Task: estimate the r2SCAN on r2SCAN+rVV10 geometries result for a Hf atom (bonded to 4 O) of gaseous tetraisopropoxohafnium (Hf(OiPr)4) (isolated molecular species).
Answer: ground-state Bader charge of Hf 2.56 e and Bader charge on core-ionised Hf, counting the hole's positive charge 2.69 e

Q: What does r2SCAN meta-GGA give for an added Hf atom in a-Ta$_4$N$_5$ (relaxation started from the biggest holes in the network, averaged over sites) (remark: a learned potential made the glass)?
A: The QTAIM charge of Hf at the saddle point of the hop with the smallest migration barrier is 1.92 e, the QTAIM atomic volume of Hf at the saddle point of the hop with the smallest migration barrier is 13.0 Å³, the magnetic moment of Hf at the saddle point of the lowest-barrier hop is 0.0 μ_B and the closest-atom distance from Hf at the transition state of the lowest-barrier diffusion hop is 2.08 Å.